Computed values

When gray As [R-3m] (-2% uniaxial strain along [11-20]) is calculated with r²SCAN+D3(BJ), the density of states N(E) averaged over approximately EF ± 0.2 eV is 0.092 states/eV per atom, the elastic strain energy is 2.467 meV atom⁻¹ and the σ (uniaxial, tension positive) is -1.763 GPa.

We ran MS2 on HfNbCGa [P6_3mc] and found that its density of states N(E) averaged over approximately EF ± 0.2 eV is 0.271 states/eV per atom.

When Ir5Pt3 [P4/mmm] is calculated with HISS, the density of states N(E) averaged over approximately EF ± 0.2 eV is 0.849 states/eV per atom.

We ran HSE03 on Pd4S [P-421c] (+3.6% uniaxial strain along [100]) and found that its density of states N(E) averaged over approximately EF ± 0.2 eV is 0.398 states/eV per atom, its elastic strain energy is 6.376 meV atom⁻¹ and its σ (uniaxial, tension positive) is 3.777 GPa.

We ran hybrid DFT (HSE06) on WV3N4 [Pmm2] and found that its density of states N(E) averaged over approximately EF ± 0.2 eV is 0.181 states/eV per atom.

We ran r²SCAN-L on Ti3Mg2 [R-3m] (-0.8% biaxial strain in the (0001) plane) and found that its density of states N(E) averaged over approximately EF ± 0.2 eV is 1.107 states/eV per atom, its spin polarization near the Fermi level is -0.20 % and its maximum spin magnetic moment on a single atom is 0.801 μ_B.

When Nb2PdSi2 [Immm] (+1.5% uniaxial strain along [100]) is calculated with HSE12s, the density of states N(E) averaged over approximately EF ± 0.2 eV is 0.217 states/eV per atom, the elastic strain energy is 2.591 meV atom⁻¹ and the σ (uniaxial, tension positive) is 3.672 GPa.

When HfSeTe [P3m1] (at 3 GPa) is calculated with r²SCAN+D3(BJ), the density of states N(E) averaged over approximately EF ± 0.2 eV is 0.195 states/eV per atom.

We ran AM05 on CaAgZnAl2 [Imm2] (on the lattice of SrAgZnAl2) and found that its density of states N(E) averaged over approximately EF ± 0.2 eV is 0.448 states/eV per atom.

We ran PBEsol+SOC on CoCuAl2 [P4/mmm] and found that its density of states N(E) averaged over approximately EF ± 0.2 eV is 0.524 states/eV per atom.

We ran DFT (r2SCAN) on CsKAsF6 [P3m1] and found that its density of states N(E) averaged over approximately EF ± 0.2 eV is 0.492 states/eV per atom, its Hill-averaged shear modulus GH is 8.28 GPa, its Young's modulus (Voigt–Reuss–Hill average) is 20.55 GPa, its single-crystal elastic constant C11 is 42.74 GPa, its single-crystal elastic constant C12 is 18.41 GPa and its single-crystal elastic constant C13 is 8.89 GPa.

We ran DFT (r2SCAN) on AuAl [P2_13] (on the lattice of PtAl) and found that its density of states N(E) averaged over approximately EF ± 0.2 eV is 0.175 states/eV per atom.

We ran r²SCAN+D3(BJ) on PdNiTe4 [P2/m] and found that its density of states N(E) averaged over approximately EF ± 0.2 eV is 0.463 states/eV per atom.

We ran DFT (r2SCAN) on RhCu7 [Fm-3m] and found that its density of states N(E) averaged over approximately EF ± 0.2 eV is 0.444 states/eV per atom.

We ran DFT (LDA) on RuPd2NiGe2 [P-4m2] and found that its density of states N(E) averaged over approximately EF ± 0.2 eV is 0.781 states/eV per atom.

When rock-salt InTe (-1% uniaxial strain along [111]) is calculated with MS2, the density of states N(E) averaged over approximately EF ± 0.2 eV is 0.452 states/eV per atom, the mean Fermi velocity ⟨vF⟩ is 10.23 10⁵ m/s, the elastic strain energy is 0.386 meV atom⁻¹ and the σ (uniaxial, tension positive) is -0.352 GPa.

We ran hybrid DFT (HSE06) on PdAu2Zn2 [R-3m] (at 1.5 GPa) and found that its density of states N(E) averaged over approximately EF ± 0.2 eV is 0.186 states/eV per atom.

When Zr2Zn2Sn [Cmmm] is calculated with DFT (LDA), the density of states N(E) averaged over approximately EF ± 0.2 eV is 0.475 states/eV per atom.

We ran DFT (r2SCAN) on SrMgZnGa2 [I-4m2] (+1.5% biaxial strain in the (110) plane, other dimensions held) and found that its density of states N(E) averaged over approximately EF ± 0.2 eV is 0.413 states/eV per atom, its elastic strain energy is 3.608 meV atom⁻¹ and its average in-plane stress (tensile positive) is 1.707 GPa.

When HfIr2B2 [I4/mmm] is calculated with DFT (r2SCAN), the density of states N(E) averaged over approximately EF ± 0.2 eV is 0.221 states/eV per atom.

We ran DFT (PBEsol) on Hf3Ti2In [Cmmm] (at 3 GPa) and found that its density of states N(E) averaged over approximately EF ± 0.2 eV is 1.216 states/eV per atom.

When IrPd [R-3m] is calculated with DFT (r2SCAN), the density of states N(E) averaged over approximately EF ± 0.2 eV is 1.227 states/eV per atom, the mean Fermi velocity ⟨vF⟩ is 4.754 10⁵ m/s, the direction-averaged Drude plasma frequency is 8.004 eV, the intraband plasma frequency ωp (E ∥ ab) is 7.935 eV, the intraband plasma frequency ωp (E ∥ c) is 8.141 eV and the product of resistivity and electron mean free path, averaged over directions is 4.704 10⁻¹⁶ Ω m².

We ran r²SCAN+SOC on Pd2InCu3 [P4/mmm] and found that its density of states N(E) averaged over approximately EF ± 0.2 eV is 0.298 states/eV per atom.

When Mg2TiTaN4 [P2/m] is calculated with MS-PBEl, the density of states N(E) averaged over approximately EF ± 0.2 eV is 0.234 states/eV per atom.